Computed values

With r²SCAN+rVV10, we obtain for the reaction O-H* + Hf(NMe2)4 → O-Hf(NMe2)3* + HNMe2 (Hf(NMe2)4 = tetrakis(dimethylamido)hafnium) at a full inhibitor layer of butylamine (bound by BuNH2 + OH* → C4H10N* + H2O; 4.2 per nm²) on amorphous HfO₂ with 6.7 OH/nm² (1.19 nm² cell) (remark: a surface atom is drawn up, over an unknown barrier; an unconfirmed saddle; one patch of a glass that a learned potential made) a TS bond length of the reacting H–N pair of 1.31 Å, a TS bond length of the reacting Hf–O pair of 2.24 Å, a TS bond length of the reacting O–H pair of 1.19 Å and a TS bond length of the reacting Hf–N pair of 2.24 Å.
With r²SCAN+rVV10, we obtain for the reaction N-H* + Hf(NMe2)4 → N-Hf(NMe2)3* + HNMe2 (Hf(NMe2)4 = tetrakis(dimethylamido)hafnium) at a full inhibitor layer of butyltrihydroxysilane (bound by Si(nBu)(OH)3 + NH2* → SiC4H11O3* + NH3; 3.4 per nm²), less one molecule per cell, on amorphous Si3N4 with 4.3 NH2 and 4.3 NH per nm² (1.16 nm² cell) (remark: an unconfirmed saddle; one patch of a glass that a learned potential made; the reference layer relaxed to a lower form; the slab has a lower form) a reacting H-N distance at the transition state (shorter of two) of 1.03 Å, a longer of the two reacting H-N distances at the TS of 1.96 Å, a reacting Hf-N distance at the transition state (shorter of two) of 2.31 Å and a longer of the two reacting Hf-N distances at the TS of 3.26 Å.
Calculations on the reaction O-H* + Mo(NtBu)2(NMe2)2 → O-Mo(NtBu)2(NMe2)* + HNMe2 (Mo(NtBu)2(NMe2)2 = bis(tert-butylimido)bis(dimethylamido)molybdenum) at a full inhibitor layer of butylphosphonic acid (bound by BuPO3H2 + OH* → PC4H10O3* + H2O; 3.4 per nm²), less one molecule per cell, on amorphous SiO₂ with 4.1 OH/nm² (1.45 nm² cell) with r²SCAN+rVV10 (remark: one patch of a glass that a learned potential made; the slab has a lower form) yield a TS bond length of the reacting H–N pair of 1.03 Å, a TS bond length of the reacting Mo–O pair of 2.89 Å, a TS bond length of the reacting O–H pair of 1.98 Å and a TS bond length of the reacting Mo–N pair of 2.22 Å.
Calculations on the reaction [C4H9O3P]H* + HfCp(NMe2)3 → [C4H9O3P]Hf(C5H5)(NMe2)2* + HNMe2 (HfCp(NMe2)3 = (cyclopentadienyl)tris(dimethylamido)hafnium) at a full inhibitor layer of butylphosphonic acid (bound by BuPO3H2 → PC4H10O3* + ½ H2; 5.7 per nm²), less one molecule per cell, on clean (0001) facet of Ru (1.57 nm² cell) with r²SCAN+rVV10 (remark: an unconfirmed saddle; the reference layer relaxed to a lower form) yield a TS bond length of the reacting H–N pair of 1.02 Å, a TS bond length of the reacting Hf–O pair of 2.80 Å, a TS bond length of the reacting O–H pair of 2.09 Å and a TS bond length of the reacting Hf–N pair of 2.32 Å.